Simulation summary

magnesium orthosilicate (Mg<sub>2</sub>SiO<sub>4</sub>) (No. 12) was studied in TPSS, where its E<sub>f</sub> equals -2.68 eV per atom. As measured, Mg2SiO4 (forsterite, Pnma) has a formation enthalpy of -519.8 kcal/mol.
RhCu (No. 221) was studied in r2SCAN meta-GGA, where its E<sub>f</sub> equals 0.12 eV per atom.
Sr<sub>4</sub>N<sub>2</sub>FCl (No. 166) was studied in PET-MAD-S 1.6 (machine-learned potential), where its E<sub>f</sub> equals -1.90 eV per atom.
Within MACE-MPA-0 (machine-learned potential), LaAu<sub>2</sub>ZnSn (No. 129) (remark: doubtful: it relaxed to a cell whose proportions differ from the given one's by over 8%) is found to have an E<sub>f</sub> of -0.60 eV per atom.
Sr<sub>2</sub>RhZn (No. 160) was studied in TM (remark: doubtful: it includes the strain energy of another functional's geometry), where its E<sub>f</sub> equals -0.22 eV per atom.
ordered Zn<sub>0.75</sub>Hg<sub>0.25</sub>Se (No. 25) was studied in HSE06 hybrid DFT (remark: doubtful: it includes the strain energy of another functional's geometry), where its E<sub>f</sub> equals -0.72 eV per atom.
Within PBEsol+D3(BJ), ZnBi<sub>2</sub>O<sub>4</sub> (No. 12) (remark: doubtful: it includes the strain energy of another functional's geometry) is found to have an E<sub>f</sub> of -1.21 eV per atom.
Within r2SCAN meta-GGA, In<sub>3</sub>Ga<sub>2</sub>As<sub>3</sub>Sb<sub>2</sub> (No. 44) is found to have an E<sub>f</sub> of -0.29 eV per atom.